First-principles data

crystal; symmetry; system; theory; result
MoSTe; P-3m1; sheet, 1 layer; hybrid DFT (HSE06); calculated minimum direct energy gap 2.083 eV
TiTaNbC3; P3m1; Va_Ti^× defect, 24 atoms/cell; DFT-PBE; "mean radial displacement of the defect's first coordination shell (positive outward) 0.056 Å; maximum change in position of a host atom 0.080 Å"
MgCd2Zn3O6; Cm; -; hybrid DFT (HSE06); "calculated max. energy gap near EF 2.047 eV; calculated ε(lowest unoccupied) − ε(highest occupied) 2.047 eV"
aluminium tantalate; I41md; Sn_Al defect, on 1 of 6 sublattice sites; DFT-PBE; "cell length a 6.571 Å; c lattice constant 6.067 Å; mean distance between the dopant and its 6 nearest neighbours 2.093 Å; atomic volume change ΔΩ/Ω0 2.933 %"
TiSnSe4; P2/m; -; PBE+D3(BJ); E_f -0.7 eV atom⁻¹
MgZnO2; Cm; (010) surface plane, 6.5-Å-thick slab; HSE06@PBE; E_vac − E_CBM 3.2 eV
PtPdSe2S2; Pc; 2D sheet, 1 layer thick; HSE06@PBE; E_vac − E_CBM 4.3 eV
Cs2PdC2; P-3m1; (11-20) surface, 11.5 Å film; HSE06@PBE; ionization potential 3.1 eV